According to r²SCAN, O at the Σ5 (310)[001] symmetric tilt grain boundary in fcc Cu (interstitial, 1.24 solute atoms per nm²) has a shortest O–Cu interatomic distance of 1.95 angstrom, a Bader charge q_B of the O impurity of -1.16 e and a normal expansion relative to the clean grain boundary of 0.11 angstrom.